First-principles data

At the r2SCAN level, an In atom (bonded to 6 O; 3.77 Å from the defect) at an O vacancy (charge 0; the missing O was bonded to 4 In; nearest metals In at 2.0 Å, In at 2.1 Å, In at 2.3 Å, In at 2.4 Å and In at 3.5 Å) in amorphous In-Zn oxide (In:Zn = 5:1) (remark: not checked against measurements; a learned potential made the glass; it may ionize in a larger cell; with the core hole its sign may differ) shows an initial-state In 1s core-level shift (CLS) from the mean In binding energy in the defect-free film of 0.20 eV and an In 1s binding energy shift in the initial-state approximation, relative to the same atom without the defect of -0.16 eV.
According to r2SCAN on r2SCAN+rVV10 geometries, a surface Ru atom (bonded to 9 Ru, and to Cl of the adsorbate; level with the adsorbate-free surface's top heavy atom; one of 3 alike) beside reacted SiHCl3 (split into Cl2Si (on Ru), H (on Ru) and Cl (on Ru)) on adsorbate-free Ru(0001) (at a coverage of 0.99/nm²) (remark: other products may be lower) has a Bader charge on Ru in the ground state of 0.08 e and a Bader atomic charge q(Ru) in the core-hole final state, hole charge counted of -0.20 e.
At the r2SCAN level, Zn-Ti co-doped wurtzite AlN with 16.7% Zn and 16.7% Ti on the cation sites ((0001)-oriented film at 0% biaxial strain, single Al32Zn8Ti8N48 special quasirandom structure) (remark: not checked against measurements) shows a lattice constant a of 3.168 angstrom and a lattice parameter c of 5.039 angstrom.
At the HSE06 level, As on Si's site next to interstitial Cl in diamond cubic Si [Fd-3m] (in its lowest form at each charge) (remark: the pair may not be bound) shows a lowest eigenvalue of the elastic dipole tensor in charge state +2, with the Fermi level at the VBM (positive for lattice expansion) of 6.5 eV, an intermediate principal value of the elastic dipole tensor (positive = expansive) for charge state +2, Fermi level at the VBM of 8.1 eV and a largest principal value of the elastic dipole tensor in charge state +2 with the Fermi level at the VBM (positive for lattice expansion) of 27.9 eV.
At the transition-state theory on optB88-vdW//r2SCAN+rVV10 level, the reaction O-H* + Ru(tmm)(CO)3 → O-Ru(CO)3(tmm·H)* (Ru(tmm)(CO)3 = tricarbonyl(trimethylenemethane)ruthenium) at a full inhibitor layer of pivalic acid (bound by tBuCOOH + OH* → C5H9O2* + H2O; 2.8 per nm²) on OH-terminated amorphous SiO2 (4.1 OH nm⁻²) (in-plane cell area 1.45 nm², pressure of the gas 10 Pa) (remark: not checked against measurements; one patch of a glass that a learned potential made; the slab has a lower form; with estimated vibrations) shows a decadic logarithm of the rate coefficient in s⁻¹ for reaction out of the adsorbed state at 250 °C of -8.6.
At the HSE06 on r2SCAN geometries level, an In atom (bonded to 5 O; 3.94 Å from the defect) at an O vacancy holding one H (charge -1; as H on metal; the missing O was bonded to 3 In and 1 Zn; nearest metals Zn at 1.8 Å, In at 1.8 Å, In at 2.2 Å, Zn at 2.9 Å and In at 3.2 Å) in amorphous In-Zn-O with In:Zn = 2:1 (remark: such values missed their lab check, which had only other elements; a learned potential made the glass; it may ionize in a larger cell; metals trap two of the electrons, and in HSE06 such forms are almost never as stable as charge +1) shows a ¹¹⁵In quadrupolar coupling constant C_Q of 342 MHz.
According to PBEsol on HSE06 geometries, V_Si-As_Si in 4H-SiC (4H polytype, charge -1, spin 1, on the quasi-cubic site of Si and the quasi-cubic site of Si, about C1 symmetry, nucleus: Si with 4 C at 1.83 to 1.90 Å, 1.83 Å from the atom with the most spin, the higher in isotropic coupling's size of 2 such) (remark: the isotropic part lacks core polarization) has an isotropic ²⁹Si hyperfine parameter A_iso of 12.1 MHz and an anisotropic ²⁹Si hyperfine constant b (A∥ = a + 2b) of 0.06 MHz.
According to ωB97M-V//ωB97X-D3(BJ), gaseous BF(NH3) (name: amminefluoroboron) has an energy of the relaxed cation relative to the cation at the neutral geometry of -2.50 eV.